Simulation summary

magnesium telluride (F-43m) by r2SCAN+rVV10 => bulk modulus 39 GPa
Pd3In7 (Im-3m) by DFT (r2SCAN) => bulk modulus 86 GPa